When SnTa₃ [P4/mmm] is calculated with r²SCAN, the G is 51.2 GPa, the E is 141 GPa, the Poisson's ratio ν is 0.38, the density is 14.8 g/cm³, the bulk modulus (K) is 188 GPa and the universal anisotropic index is 6.3.